ωB97X-D3(BJ) gives the vapor-phase ligand metathesis of WOCl₄ with SiH₂Cl₂ giving WH(O)Cl₃ and SiHCl₃ a reaction entropy at 298 K and 1 bar of 13.4 J/(mol K) and a zero-point contribution to the reaction enthalpy of 0.7 kJ/mol.

ωB97X-D3(BJ) gives the gas-phase reaction MoO2Br2 + Si(OH)2(OSiH3)2 → MoO(OSi(OH)(OSiH3)2)(OH)Br2 (second reactant: a molecular model of a geminal silanol; surface modeled: silica) a reaction entropy at 298 K and 1 bar of -209.9 J/(mol K) and a zero-point contribution to the reaction enthalpy of 5.6 kJ/mol.